germanium tetrahydride (GeH4) (space group P2_12_12_1); r2SCAN+rVV10 shifted to the HSE06 gap; a-axis refractive index at 589 nm: 1.63; refractive index nb at 589 nm: 1.64; refractive index nc at 589 nm: 1.64
C4H10ClF2N (space group P2_1/c); r2SCAN+rVV10 shifted to the HSE06 gap; 589 nm refractive index for polarization 30° off the c-axis: 1.57; refractive index at 589 nm for light polarized at 56° to a: 1.59; refractive index nb at 589 nm: 1.60
Re2CoRa4O12 (space group R-3m); r2SCAN+U shifted to the HSE06 gap; ordinary refractive index at 589 nm: 2.45; refractive index nc at 589 nm: 2.42
C5H5AgN2O2 (space group P21/c); r2SCAN+rVV10 shifted to the HSE06 gap; refractive index nb at 589 nm: 1.70; 589 nm refractive index for polarization 33° off the c-axis: 1.83; refractive index at 589 nm for light polarized at 17° to a: 1.91
Ra2NCl (space group R-3m); r2SCAN+rVV10 shifted to the HSE06 gap; ordinary refractive index at 589 nm: 2.39; refractive index nc at 589 nm: 2.34
AuCs2Cl (space group Cmcm); r2SCAN+rVV10 shifted to the HSE06 gap; a-axis refractive index at 589 nm: 2.13; refractive index nb at 589 nm: 2.43; refractive index nc at 589 nm: 2.49
Cr2MnCoO6 (space group R3); r2SCAN+U shifted to the HSE06 gap; ordinary refractive index at 589 nm: 2.74; refractive index nc at 589 nm: 2.76
PdCo2K2Se4 (space group Fmmm); r2SCAN shifted to the HSE06 gap; a-axis refractive index at 589 nm: 4.21; refractive index nb at 589 nm: 3.31; refractive index nc at 589 nm: 2.96
KLiCu2Cl4 (space group I222); r2SCAN+rVV10 shifted to the HSE06 gap; a-axis refractive index at 589 nm: 1.81; refractive index nb at 589 nm: 1.80; refractive index nc at 589 nm: 1.80
GaTeI (space group Pmn2_1); r2SCAN shifted to the HSE06 gap + spin-orbit coupling; a-axis refractive index at 589 nm: 3.00; refractive index nb at 589 nm: 2.80; refractive index nc at 589 nm: 2.95
CsCu2IBrCl (space group P21/m); r2SCAN+rVV10 shifted to the HSE06 gap; refractive index at 589 nm for light polarized at 38° to a: 1.98; refractive index nb at 589 nm: 2.01; 589 nm refractive index for polarization 20° off the c-axis: 2.05
ZnAgF4 (space group P2_1/c); r2SCAN shifted to the HSE06 gap; refractive index at 589 nm normal to the ab plane: 1.72; a-axis refractive index at 589 nm: 1.97; refractive index nb at 589 nm: 1.98